r²SCAN gives gamma-Zn11Ni2 a formation energy of -0.17 eV/atom.
r²SCAN gives NbNaN2 [No. 166] a shear modulus of 103 GPa and a Young's modulus of 249 GPa.